- RuAl(001)/PbTiO3(001)/RuAl(001) capacitor (P4mm film, Ru-terminated electrodes) under short-circuit boundary conditions, 17 cation planes thick, ending in PbO, CsCl-type RuAl strained to fit the film, abrupt single-domain model: LDA on r2SCAN+rVV10 geometries (remark: the same calculation in r2SCAN+rVV10 missed its lab check; the electrode is strained by up to 8.0%; a band edge may be pinned at the Fermi level; includes any change in the interface's bonding) change in electron Schottky barrier height on polarization reversal (P away from minus toward the electrode) -0.11 eV